Ge2H6Zn (space group P21/c) was studied in MS0, where its calculated band gap E_g equals 2.95 eV.
PbFe2Si (space group #123) was studied in vdW-DF2 (remark: doubtful: it includes the strain energy of another functional's geometry), where its formation energy from the elements equals 0.59 eV atom⁻¹.
Within r2SCAN+D3(BJ), Ti2HfTe6 (space group #162) ((0001) biaxial strain, ε = -2.4%) is found to have a volume per atom of 27.5 Å³ per atom.
Within r²SCAN, KSrBi (space group P4/nmm) is found to have an effective mass of electrons of 0.19 mₑ.
Within r2SCAN+rVV10, SnZn4Se4Te (space group R3m) is found to have a N(E) within ~0.2 eV of E_F of 0.115 states/eV per atom.
Within rigid-ion Morse (force field), BaCaSc4O8 (space group F-43m) is found to have a lowest zone-centre optic mode frequency (negative when imaginary) of 124.3 cm⁻¹.
Within PBEsol, Hf2GaRbO6 (space group #123) (at a pressure of 7.5 GPa) is found to have a volume per atom of 13.7 Å³ per atom.
ilmenite-type TiMgO3 (-1.5% strain applied along the [0001] axis) was studied in rigid-ion Morse (force field), where its E_strain equals 1.795 meV atom⁻¹ and its uniaxial stress (+ tensile, − compressive) equals -3.617 GPa.
Within r²SCAN, Os2TaMg (space group #123) is found to have a volume per atom of 15.5 Å³ per atom.
Sb2MoO6 (space group #41) was studied in PBEsol, where its theoretical density equals 5.826 g/cm3.
Within vdW-DF-C09, CoFe3Mn (space group #107) (keeping the MnFe3Pt lattice) is found to have a calculated band gap E_g of 0.00 eV.
ZnAuSr2 (space group #11) ((001) biaxial strain, ε = +0.75%) was studied in r²SCAN, where its volume per atom equals 30.5 Å³ per atom.